{"compound": "CaSi₇N₁₀", "space_group": "Pc", "system": "(100) surface plane", "method": "DFT-r2SCAN", "remark": "may be polar", "surface formation energy [J/m2]": 2.16}
{"compound": "MgCd₂S₃", "space_group": "Cmc2₁", "method": "r2SCAN+rVV10", "flatness of the Wulff polyhedron": 1.01, "Wulff-averaged surface energy [J/m2]": 0.671, "5 nm particle formation energy [eV atom⁻¹]": -0.941}
{"compound": "TiGeO3", "space_group": "R-3", "system": "(0001) surface", "method": "r2SCAN+U+rVV10", "surface formation energy [J/m2]": 0.13}
{"compound": "ZnGa₂GeN₄", "space_group": "Pmn2₁", "system": "(110) surface plane", "method": "DFT-r2SCAN", "ionization potential (IP) [eV]": 5.91}
{"compound": "InS (indium monosulfide)", "space_group": "R-3m", "method": "r2SCAN+rVV10", "G [GPa]": 17, "elastic modulus (E) [GPa]": 43}
{"compound": "Ba₄SrSn₁₁O₁₆", "space_group": "Pm", "system": "(20-1) surface plane", "method": "DFT-r2SCAN", "surface formation energy [J/m2]": 0.44}
{"compound": "orthorhombic CaNbO₃", "method": "DFT-PBEsol", "cell volume per atom [Å^3/atom]": 12.1}
{"compound": "garnet-type La₃Lu₂Ga₃O₁₂", "method": "DFT-r2SCAN", "cell volume per atom [Å^3/atom]": 13.9}
{"compound": "InGa₂AlO₆", "space_group": "Pna2₁", "system": "(120) surface plane", "method": "DFT-r2SCAN", "surface formation energy [J/m2]": 1.58}
{"compound": "CdZn₄S₅", "space_group": "I-4", "method": "DFT-r2SCAN", "B_0 [GPa]": 74}
{"compound": "Li2CdSiS4", "space_group": "Pmn21", "method": "DFT-r2SCAN", "formation energy [eV atom⁻¹]": -1.14}
{"compound": "Cu2In2Te3S", "space_group": "C2", "method": "HSE06+D3", "cell volume per atom [Å^3/atom]": 26.6}
{"compound": "MgHgZn₂S₄", "space_group": "I-42m", "method": "r2SCAN+rVV10", "cell volume per atom [Å^3/atom]": 21.5}
{"compound": "Ti₄VGe₃", "space_group": "P-31m", "system": "(11-22) surface plane", "method": "DFT-r2SCAN", "WF [eV]": 4.11}
{"compound": "SrSc₂O₄ (strontium scandate)", "space_group": "Cmcm", "method": "DFT-r2SCAN", "density ρ [g/cm3]": 4.56, "energy above the lowest-energy combination of other phases [meV atom⁻¹]": 32, "cohesive energy per atom [eV atom⁻¹]": 6.65, "measured": "SrSc2O4 (Pnma): density = 4.59 g/cm³"}
{"compound": "ZrTi3", "space_group": "P63/mmc", "system": "(21-32) surface", "method": "DFT-PBEsol", "surface formation energy [J/m2]": 2.12}
{"compound": "Lu₂MnCo₂", "space_group": "Immm", "method": "DFT-r2SCAN", "ΔE for the lowest-energy site swap of two unlike atoms [eV]": 0.46}
{"compound": "Mg4HgS5", "space_group": "Cmc21", "system": "(100) surface", "method": "r2SCAN+rVV10", "ionisation energy I at the semilocal level [eV]": 6.61, "semi-local DFT electron affinity (EA) [eV]": 3.83}
{"compound": "BaPdS₂", "space_group": "Cmcm", "system": "(130) surface plane", "method": "DFT-r2SCAN", "surface formation energy [J/m2]": 0.56}
{"compound": "InAl₃As₄", "space_group": "P-43m", "system": "(110) surface plane", "method": "DFT-r2SCAN", "surface formation energy [J/m2]": 0.77}
{"compound": "InWO4", "space_group": "P-1", "method": "DFT-PBEsol", "cell volume per atom [Å^3/atom]": 11.9}
{"compound": "CuCdF4", "space_group": "I4/mcm", "method": "DFT-r2SCAN", "formation energy [eV atom⁻¹]": -2.17}
{"compound": "TaMn2Pt9", "space_group": "P4/mmm", "system": "(113) surface", "method": "DFT-r2SCAN", "WF [eV]": 5.20}
{"compound": "inverse spinel NFO", "space_group": "Imma", "method": "DFT-HSE06", "calculated VBM–CBM gap [eV]": 2.59}